Simulation summary

- Cd2Sn2AsP3 (Fmm2): PBEsol ΔE_mix vs. P-4m2 CdSnAs2 and P-4m2 CdSnP2 2.193 meV/atom